Task: estimate the DFT (PBE) result for ordered Hf0.5Zr0.25Ti0.25O2 (Pmm2).
Answer: longest Zr bond length in the first coordination shell 2.131 Å

Q: What does DFT (PBEsol) give for ZrSi2O6 (C222) (ε_[010] = -3%, uniaxial)?
A: The longest Zr bond length in the first coordination shell is 1.944 Å and the average lateral strain is 1.023 %.

Q: What does DFT (PBEsol) give for HfZr3O8 (P-42m) (+2% biaxial strain in the (001) plane, other dimensions held) (remark: doubtful: the result may have an error that comes from the set-up or the analysis)?
A: The longest Zr bond length in the first coordination shell is 2.378 Å.

Task: estimate the DFT (PBEsol) result for ZrNbSi2 (Pmmm).
Answer: longest Zr bond length in the first coordination shell 3.010 Å

Q: What does PBE+D3(BJ) give for zirconium chloride (ZrCl4) (P2/c) (ε_[100] = -2.4%, uniaxial)?
A: The longest Zr bond length in the first coordination shell is 2.681 Å and the average lateral strain is 0.859 %.

Task: estimate the r2SCAN meta-GGA result for ordered Hf0.25Zr0.25Ti0.5O2 (C222) ((100) in-plane biaxial strain of -1%).
Answer: longest Zr bond length in the first coordination shell 2.157 Å and relative change in the (100) interplanar spacing 1.169 %

Q: What does DFT (PBEsol) give for ordered Zr0.5Ti0.5O2 (Pmma) ((001) in-plane biaxial strain of -3%)?
A: The longest Zr bond length in the first coordination shell is 2.217 Å and the relative change in the (001) interplanar spacing is 4.302 %.

Task: estimate the DFT (PBEsol) result for CaPbZr2O6 (Amm2) (at 4 GPa).
Answer: longest Zr bond length in the first coordination shell 2.218 Å and volumetric change -3.083 %

Q: What does DFT (PBEsol) give for ZrTaSi4 (F222) (ε_[001] = +1%, uniaxial)?
A: The longest Zr bond length in the first coordination shell is 3.293 Å and the average lateral strain is -0.206 %.

Q: What does DFT (PBE) give for lead(II) zirconate (PbZrO3) (Amm2)?
A: The longest Zr bond length in the first coordination shell is 2.241 Å.

Q: What does r2SCAN meta-GGA give for ZrTi3Si4 (Cmc21)?
A: The longest Zr bond length in the first coordination shell is 2.849 Å.

Task: estimate the DFT (PBEsol) result for KScZr2O6 (Pmm2) (at a pressure of 3 GPa).
Answer: longest Zr bond length in the first coordination shell 2.093 Å and volumetric change -3.207 %

Task: estimate the DFT (PBEsol) result for ordered Zr0.5Hf0.25Ti0.25O2 (Immm) ((001) in-plane biaxial strain of +1.6%).
Answer: longest Zr bond length in the first coordination shell 2.117 Å and relative change in the (001) interplanar spacing -0.564 %

Q: What does DFT (PBEsol) give for ZrGe3O8 (C222)?
A: The longest Zr bond length in the first coordination shell is 2.082 Å.

Task: estimate the DFT (PBEsol) result for ordered Zr0.25Ti1.75N (Cm) ((001) in-plane biaxial strain of -2%).
Answer: longest Zr bond length in the first coordination shell 2.180 Å and relative change in the (001) interplanar spacing 2.059 %

Q: What does DFT (PBE) give for Zr3GeO8 (Immm) (ε_[010] = +1%, uniaxial)?
A: The longest Zr bond length in the first coordination shell is 2.150 Å and the average lateral strain is -0.112 %.